DFT results

compound	space group	case	theory	remark	result
Ba₂ScInO₅	Ima2	-	DFT (r2SCAN)	-	net magnetization 0.00 μ_B/atom
(-112)-oriented Pt₁₃B₂ surface	P-1	-	DFT (r2SCAN)	-	γ_surf 1.29 J m⁻²
Pr2AuP3	Pnma	-	DFT (r2SCAN)	4f moments left out	net magnetization 0.00 μ_B/atom
Na₄Sc₃InSi₈O₂₄	P2	neutral O-site vacancy	DFT (r2SCAN)	-	vacancy-induced change in total magnetic moment 0.00 μ_B